## the transition state of the gas-phase protolysis MoO2(acac)2 + CH3CH(CH3)OH → MoO2(CH3CH(CH3)O)(acac) + Hacac, singlet path; Hacac: acetylacetone (enol), acac: acetylacetonate
ωB97X-D3(BJ) results
bond-forming H···O distance: 1.22 Å
Mayer bond order of the incipient H···O bond: 0.53

## the product complex of the gas-phase protolysis HfH2(CH3O)2 + H2 → HfH3(CH3O) + CH3OH, singlet
ωB97X-D3(BJ) results
distance between the H and O atoms that become bonded in the reaction: 0.96 Å
H-O Mayer bond order (bond formed by the reaction): 0.95

## the gas-phase protolysis Ni(acac)2 + HCOOH → Ni(HCOO)(acac) + Hacac, Hacac: acetylacetone (enol), acac: acetylacetonate
ωB97X-D3(BJ) results
H-O bond length in the second product (bond formed by the reaction): 1.01 Å
H-O Mayer BO (bond formed, product 2): 0.86

## reactant complex of the gas-phase silylation Co(acac)2 + SiHCl3 → Co(SiCl3)(acac) + Hacac, quartet; Hacac: acetylacetone (enol), acac: acetylacetonate
ωB97X-D3(BJ) results
distance between the H and O atoms that become bonded in the reaction: 2.62 Å
H-O Mayer bond order (bond formed by the reaction): 0.00